ωB97M-V//ωB97X-D3(BJ) run on metathesis reaction Ta(CH₃O)₅ + Si₂H₆ → TaH(CH₃O)₄ + CH₃OSiH₂SiH₃ in the gas phase (remark: not checked against measurements) finished: 298 K reaction enthalpy = 47.7 kJ/mol, molar Gibbs energy change on reaction at 100 °C and a pressure of 1 bar = 40.9 kJ/mol, molar Gibbs energy change on reaction at 200 °C and a pressure of 1 bar = 39.6 kJ/mol, molar Gibbs energy change on reaction at 300 °C and a pressure of 1 bar = 38.5 kJ/mol, molar Gibbs energy change on reaction at 400 °C and a pressure of 1 bar = 37.4 kJ/mol